{"formula": "AuLaO2", "sg": "R-3m", "case": "under 12 GPa pressure", "xc": "r2SCAN", "static dielectric constant": 11}
{"formula": "HfLi2N2", "sg": "P-3m1", "xc": "PBEsol", "static dielectric constant": 31}
{"formula": "AlInO6W", "sg": "P-31c", "xc": "r²SCAN+D3(BJ)", "static dielectric constant": 21}
{"formula": "CaO6PbSrZr", "sg": "R3", "xc": "r2SCAN", "static dielectric constant": 22}
{"formula": "BiKSe2", "sg": "R3m", "case": "under 6 GPa pressure", "xc": "PBEsol", "static dielectric constant": 23}
{"formula": "HgRb2Se4Si", "sg": "I-42m", "xc": "PBEsol", "static dielectric constant": 10}
{"formula": "Na2LuScSeS3", "sg": "Pm", "xc": "r2SCAN", "static dielectric constant": 14}
{"formula": "LiCdSeCl", "sg": "R3m", "xc": "PBEsol", "static dielectric constant": 8}
{"formula": "BaMgBiF", "sg": "P4/nmm", "case": "-2% biaxial strain in the (001) plane", "xc": "r2SCAN", "static dielectric constant": 14}
{"formula": "BeMg3SeTe3", "sg": "P3m1", "xc": "PBEsol", "static dielectric constant": 8}
{"formula": "NbO4Y", "sg": "I41/amd", "xc": "PBEsol", "static dielectric constant": 13}
{"formula": "c-BP", "case": "-2% [110] uniaxial strain", "xc": "r²SCAN+D3(BJ)-ATM", "static dielectric constant": 9, "lab value": "unstrained BP (zincblende, F-43m): static permittivity = 11 (300 K)"}
{"formula": "HfK2O6Te", "sg": "Fm-3m", "xc": "PBEsol", "static dielectric constant": 16}
{"formula": "Al2CuLiSeTe3", "sg": "P1", "xc": "PBEsol", "static dielectric constant": 10}
{"formula": "C2MgO6Sr", "sg": "R-3", "case": "+2% biaxial strain parallel to (0001)", "xc": "r2SCAN", "static dielectric constant": 9}
{"formula": "HgS4Se2Zn5", "sg": "P3m1", "xc": "PBEsol", "remark": "doubtful", "static dielectric constant": 11}